TiSi2 (space group Fddd), (011) surface, outer planes as cut: Si2/Ti2/Si2/Si2 at depths of 0.0/1.0/1.9/3.0 Å, axes: 4.8 × 8.3 × 8.5 Å / optB88-vdW//rev-vdW-DF2 (remark: not checked against measurements) / work function: 5.04 eV; vs lab value: TiSi2 (Fddd): work function = 3.95 eV
hexagonal Si2 V1 (20-21) surface (space group P6$_2$22), outer planes as cut: VSi2/VSi2/Si/VSi at depths of 0.0/0.6/1.2/1.3 Å / r2SCAN+rVV10//rev-vdW-DF2 (remark: not checked against measurements) / work function: 4.43 eV; vs lab value: Si2 V1 (P6222): work function = 3.2 eV (298 K)
orthorhombic Ni2 Si1 (101) surface (space group Pnma), outer planes as cut: Si/Ni/Ni/Si at depths of 0.0/0.3/1.1/1.4 Å, axes: 5.0 × 3.7 × 7.0 Å / r2SCAN+rVV10//rev-vdW-DF2 (remark: not checked against measurements) / work function: 4.55 eV; vs lab value: Ni2 Si1 (Pnma): work function = 4.79 eV (polycrystal)
Al (space group Fm-3m), (112) surface, unreconstructed, vicinal to (111) / LDA on rescaled PBEsol geometries (remark: not checked against measurements) / work function: 4.32 eV; vs lab value: Al (Fm-3m): work function = 4.3 eV (approximate)
Cu(111) with Ir in a quarter of its top layer / PBEsol (remark: the added element's arrangement is assumed) / work function: 5.24 eV
cubic Ru1 Si1 (111) surface (space group Pm-3m), outer planes as cut: Si/Ru/Si/Ru at depths of 0.0/0.8/1.7/2.5 Å / rev-vdW-DF2 (remark: not checked against measurements) / work function: 5.10 eV
tetragonal Al2 Cu1 (110) surface (space group I4/mcm), outer planes as cut: Al/Cu2/Al/Al2 at depths of 0.0/0.8/1.6/2.9 Å, axes: 6.0 × 6.0 × 4.9 Å / optB88-vdW//rev-vdW-DF2 (remark: not checked against measurements) / work function: 4.49 eV
cubic Al1 Pd1 (110) surface (space group P2$_1$3), outer planes as cut: AlPd/Al/Al/AlPd at depths of 0.0/0.7/1.1/1.7 Å / r2SCAN+rVV10//rev-vdW-DF2 (remark: not checked against measurements) / work function: 4.67 eV
O-modified Ir(111) (adatom coverage 0.25 ML) / r2SCAN+rVV10 (remark: the added element's arrangement is assumed) / work function: 5.73 eV
cubic Cd1 Te1 (111) surface (space group F-43m), 18.9 Å slab model cleaved between layers separated by 2.84 Å to expose cadmium and tellurium on opposite faces, atomic positions optimized in the 1×1 cell / r2SCAN (remark: may depend on the slab's thickness) / work function (on the side cut with Cd outermost): 3.40 eV / work function (on the side cut with Te outermost): 6.42 eV
monoclinic Al1 Cu1 (310) surface (space group C2/m), outer planes as cut: Cu/Al/Cu/Al at depths of 0.0/0.2/0.6/0.9 Å, axes: 12.1 × 4.1 × 6.9 Å / optB88-vdW//rev-vdW-DF2 (remark: not checked against measurements) / work function: 4.78 eV
orthorhombic Si1 Ti1 (110) surface (space group Pnma), outer planes as cut: Si/Ti/Ti/Si at depths of 0.0/0.4/0.9/1.3 Å, axes: 6.5 × 3.6 × 5.0 Å / rev-vdW-DF2 (remark: not checked against measurements) / work function: 4.49 eV
cubic Co1 Si1 (110) surface (space group P2$_1$3), outer planes as cut: CoSi/Co/Co/CoSi at depths of 0.0/0.7/0.9/1.6 Å / r2SCAN+rVV10//rev-vdW-DF2 (remark: not checked against measurements) / work function: 4.57 eV; vs lab value: Co1 Si1 (P213): work function = 4.87 eV (polycrystal)
Ni2Al3 (space group P-3m1), (11-20) surface, axes: 4.0 × 4.0 × 4.9 Å / RPBE//rev-vdW-DF2 (remark: not checked against measurements) / work function: 4.60 eV
tetragonal Al3 Ta1 (100) surface (space group I4/mmm), axes: 3.8 × 3.8 × 8.6 Å / RPBE//rev-vdW-DF2 (remark: not checked against measurements) / work function: 4.25 eV; vs lab value: Al3 Ta1 (phase not stated): work function = 3 eV (1500 K, approximate)
hexagonal Si2 Ta1 (10-11) surface (space group P6$_4$22), outer planes as cut: Si/TaSi/Ta/TaSi at depths of 0.0/0.5/1.1/1.7 Å / rev-vdW-DF2 (remark: not checked against measurements) / work function: 4.73 eV; vs lab value: Si2 Ta1 (P6222): work function = 4.71 eV (298 K)
Ru(0001) with Pd in a quarter of its top layer / RPBE (remark: the added element's arrangement is assumed) / work function: 4.81 eV
tetragonal Al3 Zr1 (101) surface (space group I4/mmm), outer planes as cut: Al/Al/Al/Al at depths of 0.0/0.5/1.0/1.5 Å, number 1 by rising energy of 2 such terminations, which differ deeper down, axes: 4.0 × 4.0 × 17.3 Å / RPBE//rev-vdW-DF2 (remark: not checked against measurements) / work function: 4.52 eV; vs lab value: Al3 Zr1 (phase not stated): work function = 3.31 eV (1400 K, approximate)
Co1 Si2 (221) surface, structure: fluorite (C1), reconstruction: none, vicinal to: (111), terrace termination: full Si-Co-Si layer, edge termination: third lowest in PBEsol energy at mid-range μ, least coordinated atom: Co (CN 4), Si deficiency relative to bulk and terraces: 1 per period / RPBE on rescaled PBEsol geometries (remark: not checked against measurements) / work function: 4.52 eV
ZrSi2 (space group Cmcm), (130) surface, outer planes as cut: Si/Si/ZrSi/Si at depths of 0.0/1.5/1.7/2.7 Å, axes: 3.7 × 14.8 × 3.7 Å / r2SCAN+rVV10//rev-vdW-DF2 (remark: not checked against measurements; the surface reconstructs far from this termination) / work function: 4.36 eV; vs lab value: ZrSi2 (Cmcm): work function = 3.95 eV
RhSi (space group Pnma), (001) surface, outer planes as cut: Rh/Rh/Si/Si at depths of 0.0/0.6/1.5/2.3 Å, axes: 5.6 × 3.1 × 6.4 Å / rev-vdW-DF2 (remark: not checked against measurements) / work function: 4.65 eV
tetragonal Si2 W1 (101) surface (space group I4/mmm), outer planes as cut: W/Si/Si/W at depths of 0.0/1.0/2.0/3.0 Å, axes: 3.2 × 3.2 × 7.9 Å / optB88-vdW//rev-vdW-DF2 (remark: not checked against measurements) / work function: 4.24 eV; vs lab value: Si2 W1 (I4/mmm): work function = 4.62 eV
Ni1 Si2 (111) surface, fluorite phase, no surface reconstruction, intact Si-Ni-Si triple layer on top / RPBE on rescaled PBEsol geometries (remark: not checked against measurements) / work function: 4.48 eV
tetragonal Al3 Ti1 (001) surface (space group I4/mmm), outer planes as cut: Al2/AlTi/Al2/AlTi at depths of 0.0/2.2/4.3/6.5 Å, axes: 3.8 × 3.8 × 8.6 Å / optB88-vdW//rev-vdW-DF2 (remark: not checked against measurements) / work function: 4.38 eV